{"formula": "amorphous-phase InGaZnO4", "case": "In atom (neighbours O at 2.05, 2.11, 2.11, 2.21 and 2.38 Å; nearest metal Ga at 3.02 Å; 2.8 Å from the defect) at an O vacancy holding one H (charge 0; as H on metal; the missing O was bonded to 3 In and 1 Zn; nearest metals In at 2.1 Å, Zn at 2.3 Å, In at 2.5 Å, In at 2.8 Å and Ga at 3.0 Å)", "xc": "HSE06 on r2SCAN geometries", "remark": "not checked against measurements; a learned potential made the glass; this method's Ga and In couplings were 30 to 70% too small in two measured radicals; the isotropic part lacks core polarization; this form is never the stable one in HSE06", "¹¹⁵In Fermi contact hyperfine coupling [MHz]": 130, "principal hyperfine parameter Aii of ¹¹⁵In (smallest in magnitude) [MHz]": 126, "A_mid(¹¹⁵In) (hyperfine principal value of intermediate magnitude) [MHz]": 127, "largest-magnitude eigenvalue of the In-115 hyperfine matrix [MHz]": 136}